Calculated properties

Formula	Symmetry	Case	Functional	Result
Ag6SiO4(SO4)	I41/amd	silicon self-interstitial (Si_i)	the study of a defect (r2SCAN, against HSE06's band edges)	defect formation energy at mid-gap under the most favorable growth conditions 7.49 eV; ΔEf of the interstitial (EF at mid-gap, μ of the pure element) -0.61 eV
MgSiAsP	I212121	copper interstitial (Cu_i)	the study of a defect (r2SCAN, against HSE06's band edges)	defect formation energy at mid-gap under the most favorable growth conditions 1.12 eV; ΔEf of the interstitial (EF at mid-gap, μ of the pure element) 0.92 eV
CaSi2O5	P-1	interstitial Be	the study of a defect (r2SCAN, against HSE06's band edges)	defect formation energy at mid-gap under the most favorable growth conditions 1.72 eV; ΔEf of the interstitial (EF at mid-gap, μ of the pure element) 0.17 eV
Ca3Ta2O8	I41/a	interstitial Cu	the study of a defect (r2SCAN, against HSE06's band edges)	defect formation energy at mid-gap under the most favorable growth conditions 2.18 eV; ΔEf of the interstitial (EF at mid-gap, μ of the pure element) 2.18 eV
ZnSnAsP	I212121	copper interstitial (Cu_i)	the study of a defect (r2SCAN, against HSE06's band edges)	defect formation energy at mid-gap under the most favorable growth conditions 1.21 eV; ΔEf of the interstitial (EF at mid-gap, μ of the pure element) 1.21 eV
zinc metasilicate (ZnSiO3)	Ibam	lithium interstitial (Li_i)	the study of a defect (r2SCAN, against HSE06's band edges, with one trapped carrier's self-interaction removed)	defect formation energy at mid-gap under the most favorable growth conditions 0.15 eV; ΔEf of the interstitial (EF at mid-gap, μ of the pure element) -1.90 eV
In2SnTe (indium tin telluride)	I-42d	indium-site iron (FeIn)	the study of a defect (r2SCAN+rVV10, against HSE06's band edges)	defect formation energy at mid-gap under the most favorable growth conditions 1.72 eV
Ga2BiP	I-42d	interstitial Ca	the study of a defect (r2SCAN+rVV10, against HSE06's band edges)	defect formation energy at mid-gap under the most favorable growth conditions 2.18 eV; ΔEf of the interstitial (EF at mid-gap, μ of the pure element) 0.03 eV
pyrochlore scandium pyrosilicate	Fd-3m	aluminum interstitial (Al_i)	the study of a defect (r2SCAN, against HSE06's band edges)	defect formation energy at mid-gap under the most favorable growth conditions 3.44 eV; ΔEf of the interstitial (EF at mid-gap, μ of the pure element) 1.94 eV
Ta3O6N	Cm	tantalum-site technetium (TcTa)	the study of a defect (r2SCAN, against HSE06's band edges)	defect formation energy at mid-gap under the most favorable growth conditions 3.49 eV
Bi2ZrO5	Pnma	interstitial Zn	the study of a defect (r2SCAN, against HSE06's band edges)	defect formation energy at mid-gap under the most favorable growth conditions 1.54 eV; ΔEf of the interstitial (EF at mid-gap, μ of the pure element) 0.40 eV
RhSe2Cl7	P21/c	rhodium-site strontium (SrRh)	the study of a defect (r2SCAN+rVV10, against HSE06's band edges)	defect formation energy at mid-gap under the most favorable growth conditions 2.15 eV